Calculated properties

Formula, Symmetry, Theory, Remark, E_f [eV per atom]
Ca2ZnSO6, R-3, DFT-PBEsol, -, -2.0
YPt2Ge2, P4/nmm, PET-OMat-S (machine-learned potential), doubtful: it relaxed to a cell whose proportions differ from the given one's by over 8%, -0.9
CuSn2, Fm-3m, PET-MAD-S 1.6 (machine-learned potential), -, 0.1
Ba2Y2Si2O, I4/mmm, hybrid DFT (HSE06), doubtful: it includes the strain energy of another functional's geometry, -1.4
Ti4AuAsC2, P-6m2, DFT-PBEsol, -, -0.8
CdSnZn2O4, P2/m, PBEsol+D3(BJ), doubtful: it includes the strain energy of another functional's geometry, -1.2
MgZn2O3, I-4m2, DFT-PBEsol, -, -1.9
Cs2Na2HfSe4, C222, r2SCAN+rVV10, doubtful: it includes the strain energy of another functional's geometry, -1.5
Pt2In, P6_3/mmc, RPA@r2SCAN, -, -0.4
LaCoSi2, Cmcm, DFT (r2SCAN), doubtful, -0.7
MnPtFe6, P-6m2, MACE-MPA-0 (machine-learned potential), -, 0.1
Ir2Si, P-62m, AM05, doubtful: it includes the strain energy of another functional's geometry, -0.4